Calculated properties

formula; space group; theory; remark; result
Ba2Te3; P-1; HSE06; -; "computed minimum vertical gap between the valence and conduction bands 1.45 eV; computed SOC-corrected band gap 1.41 eV; computed spin-orbit-corrected direct band-gap energy 1.41 eV"
CaAgSb; F-43m; HSE06; -; "computed minimum vertical gap between the valence and conduction bands 0.90 eV; computed SOC-corrected band gap 0.36 eV; computed spin-orbit-corrected direct band-gap energy 0.70 eV"
CsCo2ScCl8; C2/m; HSE06; -; computed minimum vertical gap between the valence and conduction bands 4.26 eV
KScSe4; P4/nbm; HSE06; -; "computed minimum vertical gap between the valence and conduction bands 1.67 eV; computed SOC-corrected band gap 0.90 eV"
TmHO; F-43m; HSE06; 4f levels left out; computed minimum vertical gap between the valence and conduction bands 5.66 eV
C4H14F6N2O6P2U2; P21/c; r2SCAN+rVV10; -; "computed minimum vertical gap between the valence and conduction bands 0.94 eV; computed SOC-corrected band gap 0.82 eV"
BaSrW2O8; I-4m2; HSE06; -; "computed minimum vertical gap between the valence and conduction bands 6.15 eV; computed SOC-corrected band gap 6.11 eV; computed spin-orbit-corrected direct band-gap energy 6.14 eV"
C8H10Br2CdN6O2; P-1; HSE06; -; "computed minimum vertical gap between the valence and conduction bands 4.60 eV; computed SOC-corrected band gap 4.52 eV"
K2SO4; Pnma; r²SCAN; -; computed minimum vertical gap between the valence and conduction bands 6.29 eV
AgCSO3F3; R-3; HSE06; -; "computed minimum vertical gap between the valence and conduction bands 5.45 eV; computed SOC-corrected band gap 4.70 eV"
K2UBr6; P-31m; HSE06; -; computed minimum vertical gap between the valence and conduction bands 3.16 eV
YRuH5; Immm; HSE06; -; "computed minimum vertical gap between the valence and conduction bands 2.48 eV; computed SOC-corrected band gap 1.19 eV"